Calculated properties

When Ge4Si3C (010) in Cm (7.5 Å thin film) is calculated with GGA-PBEsol, the electron work function is 4.55 eV.

When the (110) face of IrCoAl2 intermetallic in Fm-3m (8.3 Å thin film) is calculated with GGA-PBE, the electron work function is 4.92 eV.